Computed values

crystal	space group	case	method	remark	average electron effective mass [m_0]
SnGeS4	P2/m	-	DFT-LDA	doubtful	0.49
trigonal PtS2	P-3m1	freestanding sheet, thickness of 4 layers	PBE+D3(BJ)	-	0.36
hexagonal ordered InTe0.5Se0.5	P63mc	freestanding sheet, layer number N = 1	LDA+SOC	-	0.17
monoclinic ordered Hf0.5Zr0.5Ge0.5Si0.5O4	Pm	-	DFT (PBE)	-	0.46
orthorhombic HfSiTe4	Cmc21	-	PBE+D3(BJ)	doubtful: the gap is so narrow that the bands may be inverted	0.31
monoclinic ordered AlAs0.5P0.5	P21/m	-	DFT (PBE)	doubtful	0.20
trigonal ordered Sn0.75Ge0.25SSe	P3m1	freestanding sheet, layer number N = 1	vdW-DF-C09	-	0.37
triclinic ordered Si0.5Ge1.5N2O	P1	-	DFT-LDA	-	0.39
monoclinic ordered YTa0.5Nb0.5O4	P2	-	DFT (PBE)	-	2.65
Pb8Se3STe4	I4/mmm	-	DFT (r2SCAN)	-	0.17
LiSrAl2InP4	P-42m	-	DFT (PBE)	-	0.13
trigonal ordered Al0.75Ga0.25Te0.25Se0.375S0.375	P3m1	-	PBE+D3(BJ)	-	0.57